crystal  symmetry  case  theory  remark  result
HfSSe  P1  phosphorus atom occupying a selenium lattice site (site 1 of 5), 1 of 10 replaced  r2SCAN+D3(BJ)  -  cell length a 3.684 angstrom; unit-cell parameter b 6.968 angstrom; length of lattice vector c 14.20 angstrom; ⟨d⟩ from the doped site to its 3 NNs 2.547 angstrom; change in average atomic volume -1.883 %
Zn2ZrGe2  Cmcm  (110) surface, 11.2 Å film  SG4  doubtful: it includes the strain energy of another functional's geometry  surface energy 1.53 J/m^2